Calculated properties

crystal & symmetry & case & method & remark & result \\
\hline
BBaCaFO$_{3}$ & Cm & - & HSE06 hybrid DFT & - & high-frequency dielectric constant 2.71; refr. index 1.65; n$_{max}$ − n$_{min}$ 0.048; sub-gap reflectivity R 0.060; electronic polarizability 8.88 Å³ per formula unit \\
SnO & Pmn21 & electrons & HSE06+SOC & - & thermoelectric power at room temperature and a carrier density of 1e+18 cm⁻³ -381 μV/K; thermoelectric power at room temperature and a carrier density of 1e+19 cm⁻³ -194 μV/K; thermoelectric power at room temperature and a carrier density of 1e+20 cm⁻³ -76 μV/K; thermoelectric power at room temperature and a carrier density of 1e+21 cm⁻³ -39 μV/K \\
V3Zn2N & P4132 & - & r2SCAN meta-GGA & - & pressure dependence ∂ν$_{i}$/∂P of the highest-frequency vibration 5.2 cm-1/GPa; −∂ln ν/∂ln V for the topmost phonon mode 1.75; lowest mode Grüneisen parameter γ$_{i}$, excluding modes below 50 cm-1 1.19; bulk modulus B 209 GPa \\
BaCaGa4O8 & Imm2 & - & r2SCAN meta-GGA & - & rms vibrational amplitude of Ba in the a direction at 298 K 0.088 Å; root mean square displacement (RMSD) of Ba along the crystallographic b axis at 298 K 0.092 Å; rms vibrational amplitude of barium in the c direction at 298 K 0.117 Å; rms vibrational amplitude of Ca in the a direction at 298 K 0.092 Å; root mean square displacement (RMSD) of Ca along the crystallographic b axis at 298 K 0.085 Å; rms vibrational amplitude of calcium in the c direction at 298 K 0.087 Å \\
CoSn2 & I4/mcm & - & r2SCAN meta-GGA & - & pressure dependence ∂ν$_{i}$/∂P of the highest-frequency vibration 5.2 cm-1/GPa; −∂ln ν/∂ln V for the topmost phonon mode 2.41; lowest mode Grüneisen parameter γ$_{i}$, excluding modes below 50 cm-1 1.4; bulk modulus B 105 GPa \\
As$_{2}$CaMn$_{2}$ & P$\bar{3}$m1 & at 300 K & r2SCAN meta-GGA & - & lattice component of thermal conductivity (κ$_{l}$) 7.0 W/m·K; lattice thermal conductivity without isotope scattering 7.0 W/m·K; lattice thermal conductivity at a crystallite size of 100 nm 4.7 W/m·K; phonon thermal diffusivity 3.8 mm²/s; C$_{V}$ 1.82 MJ/(m³ K); heat-capacity-weighted mean anharmonic linewidth relative to frequency (%) 0.84 \\
cristobalite-type AsBO$_{4}$ & - & - & r2SCAN meta-GGA & - & frequency of the strongest IR mode 921 cm^-1; integrated molar absorption coefficient of the strongest IR band 2577 km/mol; sum of infrared (IR) band intensities 5117 km/mol; max. polar LO freq. 1112 cm^-1 \\
CuLaMnSe$_{3}$ & P2$_{1}$/m & - & r2SCAN and HSE06 & - & high-frequency dielectric constant 7.83; ionic permittivity 12.2; refr. index 2.80; n$_{max}$ − n$_{min}$ 0.164; sub-gap reflectivity R 0.224; electronic polarizability 22.7 Å³ per formula unit \\
S$_{4}$Sc$_{2}$Sr & Pnma & - & r2SCAN meta-GGA & - & mean linear CTE at room temperature 11.3 ×10⁻⁶ K⁻¹; average linear CTE (300–1000 K) 12.0 ×10⁻⁶ K⁻¹; coefficient of thermal expansion at room temperature in the full quasiharmonic approximation 11.8 ×10⁻⁶ K⁻¹; Grüneisen parameter γ at room temperature 1.43; thermal pressure coefficient at room temperature 2.5 MPa/K; zero-point volume expansion 0.55 % of volume \\
Cu$_{6}$NbSe$_{8}$Ta & F$\bar{4}$3m & at 300 K & r2SCAN meta-GGA & - & Λ$_{median}$ of heat-carrying phonons 150 nm; median group velocity v$_{g}$ of the heat carriers 1.9 km s⁻¹; median phonon scattering time for heat-carrying modes 74 ps \\
Ga$_{4}$GeSb$_{2}$Se & I$\bar{4}$2m & holes & r2SCAN+SOC & The undoped crystal's own electrons and holes change the coefficient by 10 μV/K or more up to 10¹⁹ per cm³ at 600 K and up to 10¹⁹ at 900 K, and the second set's often at heavier doping and lower temperature too. Those values, of which some even have their sign reversed, hang on the gap, and on giving electrons and holes the same relaxation time. r2SCAN usually makes a gap too narrow. HSE06 gives these bands a gap of 0.58 eV & maximum power factor divided by relaxation time at room temperature with a Seebeck coefficient magnitude of at least 100 μV/K 5.2 ×10¹⁰ W/(m K² s); maximum power factor divided by relaxation time at 600 K with a Seebeck coefficient magnitude of at least 100 μV/K 22 ×10¹⁰ W/(m K² s); maximum power factor divided by relaxation time at 900 K with a Seebeck coefficient magnitude of at least 100 μV/K 48 ×10¹⁰ W/(m K² s) \\
As$_{2}$Ba$_{3}$O & Pbam & - & r2SCAN+rVV10 & - & phonon free energy at 50 K 23 meV atom⁻¹; phonon free energy at 100 K 16 meV atom⁻¹; phonon free energy at 200 K -11 meV atom⁻¹; phonon free energy at 298 K -49 meV atom⁻¹; phonon free energy at 600 K -210 meV atom⁻¹; phonon free energy at 1000 K -483 meV atom⁻¹ \\